Simulation summary

Within LDA, LiAg2 (P6/mmm, No. 191) is found to have a density of states within about 0.2 eV of the Fermi energy of 0.283 states/eV per atom and a mean carrier speed at the Fermi energy of 11.10 10⁵ m/s.

Within rSCAN, Al8P7As (Cm, No. 8) is found to have a computed Eg^dir of 0.902 eV.

Nb4CN3 (P3m1, No. 156) was studied in r²SCAN, where its density of states within about 0.2 eV of the Fermi energy equals 0.360 states/eV per atom.

Mo2S2SeTe (P3m1, No. 156) (uniaxially strained by -1% along [11-20]) was studied in PBE+D3(BJ), where its volume equals 19.2 A^3/atom.

NbCu2 (Fd-3m, No. 227) was studied in PET-OMat-S (machine-learned potential), where its volume equals 13.9 A^3/atom.

Ti4B3C (Pm) was studied in PET-OMAD-S (machine-learned potential), where its frequency of the lowest Γ-point optical mode (negative values denote imaginary frequencies) equals 260.4 cm^-1.

Sc3GaO6 (R3, No. 146) (+3.6% [1-100] uniaxial strain, lateral dimensions fixed) was studied in LDA, where its average nearest-neighbor distance equals 2.014 Å, its min. Sc–1NN distance equals 2.032 Å and its longest center-to-vertex distance in the Sc coordination polyhedron equals 2.215 Å.

In5P3As2 (Cm) (-1% uniaxial strain along [001]) was studied in GFN1-xTB (tight binding), where its energy relative to the unstrained structure equals 0.585 meV atom⁻¹ and its axial stress under uniaxial loading (tensile positive) equals -0.695 GPa.